Simulation summary

The etch step H2O2(g) → H2O (near the surface, with no covalent bond to it) + O (on its neighbour Si and the site's own Si), with the surface's Si-Si (the named bond) parted (the first reaction of H2O2 near the Si-Si back bond of (*Si)SiF3; once the site has reacted with 2 HF) on silicon (100)-(2×1) with a single hydrogen on each dimer atom (1.18 nm² surface cell) was studied in transition-state theory on HSE06-D3(BJ)//r2SCAN+rVV10 (remark: r2SCAN+rVV10 missed its lab check on barriers; another bond may react more easily), where its log10 of the rate of crossing the barrier in s⁻¹ (from the gas at 1 Torr, per free site, 25 °C) equals -9.5, its log10 of the rate of crossing the barrier in s⁻¹ (from the gas at 1 Torr, per free site, 250 °C) equals -4.8, its log10 of the rate of crossing the barrier in s⁻¹ (from the gas at 1 Torr, per free site, 600 °C) equals -2.0, its log10 of the rate constant of crossing the barrier in s⁻¹ (from the adsorbed state, 25 °C) equals -3.5, its log10 of the rate constant of crossing the barrier in s⁻¹ (from the adsorbed state, 250 °C) equals 3.0 and its log10 of the rate constant of crossing the barrier in s⁻¹ (from the adsorbed state, 600 °C) equals 6.4.

The etch step (*O)3SiF + Cl2(g) → (*O)2SiClF + *OCl (Cl2 breaking the Si-O back bond) on a-SiO2 with 4.1 surface OH sites per nm² (Si center, neighbors before reaction F (1.58 Å), O (1.60 Å), O (1.61 Å) and O (1.63 Å), scission of the 1.63 Å bond, 1.45 nm² cell) was studied in transition-state theory on HSE06-D3(BJ)//r2SCAN+rVV10 (remark: r2SCAN+rVV10 missed its lab check on barriers; a lower path may exist; one patch of a glass that a learned potential made; one site of one small amorphous model; the reference surface relaxed to a lower form; the surface is metastable, as it has a lower form), where its log10 of the rate of crossing the barrier in s⁻¹ (from the gas at 1 Torr, per free site, 25 °C) equals -49.6, its log10 of the rate of crossing the barrier in s⁻¹ (from the gas at 1 Torr, per free site, 250 °C) equals -27.2, its log10 of the rate of crossing the barrier in s⁻¹ (from the gas at 1 Torr, per free site, 600 °C) equals -15.1, its log10 of the rate constant of crossing the barrier in s⁻¹ (from the adsorbed state, 25 °C) equals -46.6, its log10 of the rate constant of crossing the barrier in s⁻¹ (from the adsorbed state, 250 °C) equals -21.4 and its log10 of the rate constant of crossing the barrier in s⁻¹ (from the adsorbed state, 600 °C) equals -8.0.